First-principles data

Crystal; Space group; Theory; Result
Sc2Al2SiC3O2; P3m1; DFT (r2SCAN); "crystal density 3.51 g cm⁻³; energy above the lowest-energy combination of other phases 84 meV/atom; cohesive energy 6.36 eV atom⁻¹"
MgBaGeH; P4/nmm; r²SCAN+rVV10, from the optical spectrum; conduction-electron plasma energy 3.12 eV